{"compound": "rhombohedral TlIn", "space_group": "R-3m, No. 166", "method": "DFT-PBE", "DOS within ~0.4 eV of EF [states/eV per atom]": 0.571}
{"compound": "monoclinic W2Se3S", "space_group": "Cm, No. 8", "method": "HSE06@PBE", "theoretical band gap [eV]": 1.3}
{"compound": "trigonal MgZnSe2", "space_group": "P3m1, No. 156", "system": "neutral missing Mg atom, 36-atom cell, μi = μi(pure element)", "method": "DFT-PBE", "remark": "doubtful: it includes the strain energy of another functional's geometry", "ΔEf [eV]": 4.4}
{"compound": "Bi2Sb2STe2Se3", "space_group": "Pm", "method": "PBE+D3(BJ)", "Bi2Sb2STe5–Bi2Sb2SSe5 mixing energy (Pm endmembers as reference) [meV/atom]": 10.85}